Simulation summary

Compound, Space group, Functional, Bulk modulus B0 [GPa]
Zn₃Tc₁₁W₉Si₃₇, "P4, No. 75", r2SCAN, 228
TaHf₂RbN₄, "P6̄m2, No. 187", r2SCAN+rVV10, 183
ordered HfSn₀.₅Si₀.₅, "Pmma, No. 51", r2SCAN, 126
WNbO₅, "Pnma, No. 62", r2SCAN+U, 169
TiScN₂, "P4/nmm, No. 129", r2SCAN, 248
Ni₈O₉, "R3̄m, No. 166", r2SCAN+U+rVV10, 213
Ta₃AsS₆, "P6₃/mcm, No. 193", PBEsol, 69
Al₁₀NiNa₂O₁₇, "R3̄m, No. 166", r2SCAN, 158
Ga₂TaSi, "I4/mmm, No. 139", r2SCAN, 139
Ta₃Y₂Ge₄, "P2₁/c, No. 14", r2SCAN, 145
GaAsO₃, "C2/c, No. 15", r2SCAN+rVV10, 65
Pa₃Ge, "Pm3̄m, No. 221", r2SCAN, 114